[MN15] Sr2Bi2Cu2S4TeSe (space group Amm2) (remark: doubtful: it includes the strain energy of another functional's geometry): energy of mixing from SrBiCuS2Se and SrBiCuS2Te in the Cmcm structure = 5.026 meV/atom